LDA predicts that MnCrAl2 (Fm-3m) has an incompressibility of 167 GPa. PBEsol gives LaAlS3 (I-4m2) (on the lattice of LaAlSe3) an avg. NN distance r$_{NN}$ of 2.610 Å and a mean first-shell distance ⟨R⟩ for the S site of 2.661 Å. PBE+D3(BJ) predicts that LiOH (P4/nmm, tetragonal) (+2% biaxial strain in the (001) plane) has a conduction-band effective mass of 0.67 mₑ. PBE predicts that WMoO$_5$ (Amm2, orthorhombic) has a lattice constant a of 3.811 Å, a b-axis lattice constant of 3.778 Å, a c-axis lattice parameter of 13.08 Å, a mass density of 6.347 g/cm^3, an avg. NN distance r$_{NN}$ of 1.911 Å and a shortest Mo–X distance (X in the first shell) of 1.905 Å. HSE06@PBE predicts that Ga$_2$SeS (P$\bar{6}$m2, hexagonal) has a calculated band-gap energy of 1.9 eV. PBE predicts that PtCoGeSi (Pm) has a DOS near E$_F$ (about ±0.2 eV) of 0.306 states/eV per atom. PBEsol predicts that CdZnSi2O6 (R3) has a conduction-band effective mass of 0.32 mₑ. MACE-MPA-0 (machine-learned potential) gives CoMnV$_2$O$_7$ (C2, monoclinic) (-1.5% uniaxial strain along [010]) a strain energy per atom of 0.709 meV per atom and a longitudinal stress in uniaxial tension (+) or compression (−) of -1.116 GPa. r2SCAN predicts that Ti$_8$CN$_3$ (P2/m, monoclinic) (at 3 GPa) has a lattice constant a of 4.943 Å, a b-axis lattice constant of 3.042 Å, a c-axis lattice parameter of 9.859 Å, a mass density of 4.895 g/cm^3, an avg. NN distance r$_{NN}$ of 2.068 Å and a shortest Ti–X distance (X in the first shell) of 2.064 Å. PBE predicts that TiPdAgGa (F$\bar{4}$3m, cubic) has a volume per atom of 16 Å3/atom. PBEsol predicts that NiRu (R-3m) (+1.2% biaxial strain in the (0001) plane) has a lattice constant a of 2.637 Å, a c-axis lattice parameter of 24.52 Å, a mass density of 10.78 g/cm^3, an avg. NN distance r$_{NN}$ of 2.514 Å, a shortest Ru–X distance (X in the first shell) of 2.564 Å and a maximum first-shell Ru–neighbour separation r$_{max}$ of 2.637 Å. PBEsol gives ZrTiSi4 (Amm2) (+1.2% biaxial strain in the (001) plane) a volume per atom of 15 Å3/atom. PBEsol predicts that In$_2$SbAs (P$\bar{4}$m2, tetragonal) (+3% biaxial strain in the (001) plane) has a ⟨σ$_∥$⟩ (tension positive) of 1.733 GPa. Measurements on Rb2CO3 (P21/c) find a formation enthalpy of -1136 kJ/mol (298 K). MACE-MPA-0 (machine-learned potential) gives Rb$_2$CO$_3$ (P6$_3$/mcm, hexagonal) a formation enthalpy of -1.8 eV/atom. PET-MAD-S 1.6 (machine-learned potential) predicts that RuAs$_4$ (P2$_1$/c, monoclinic) (+1% biaxial strain in the (100) plane) has a strain energy per atom of 2.654 meV per atom and a ⟨σ$_∥$⟩ (tension positive) of 2.199 GPa. PBEsol predicts that Sn2BiTaO6 (R-3) (on the lattice of Pb2BiTaO6) has a hole conductivity effective mass (directional harmonic mean) of 0.550 mₑ. r2SCAN gives AgInTe$_2$ (P4/mmm, tetragonal) a DOS near E$_F$ (about ±0.2 eV) of 0.456 states/eV per atom and an average electron speed at the Fermi level of 7.521 10⁵ m/s. In the lab, unstrained ZnS (zincblende, F-43m) shows a band gap of 3.66 eV (300 K). PBE0@PBE predicts that zinc blende ZnS (F-43m) (+2% biaxial strain in the (001) plane, other dimensions held) has a calculated band-gap energy of 4.0 eV. r2SCAN+rVV10 predicts that Au$_4$NBr (P$\bar{4}$3m, cubic) has a formation enthalpy of 0.5 eV/atom. LDA gives Sb$_5$Sn (R32, rhombohedral) a formation enthalpy of 0.2 eV/atom. PBEsol gives Fe$_2$PtNi$_9$ (Cmmm, orthorhombic) a net magnetic moment μ of 0.9 μB/atom. r2SCANh predicts that Sr$_2$Zr$_2$O$_5$Te (I422, tetragonal) (at 2 GPa) has a calculated smallest direct gap of 2.527 eV. PBE gives VSi$_2$C$_3$ (P3m1, trigonal) a calculated band-gap energy of 0.0 eV. PBE gives La$_3$Ni$_{20}$P$_6$ (Fm$\bar{3}$m, cubic) a formation enthalpy of -0.5 eV/atom.